Si(110) surface capped with one H per outermost atom and then modified by adding HF at an areal density of 1.6 nm⁻², recoil ejection of H from the surface, outward normal impulse on the hydrogen atom, bound to 1 surface silicon atom and recessed 0.71 Å from the highest atom, 1.25 nm² simulation cell at 0 K by DFT (r2SCAN) (remark: this method missed its lab check on differences between elements' cohesive energies) => unrelaxed binding energy of H (cost of removal as a neutral atom, all atoms fixed) 3.89 eV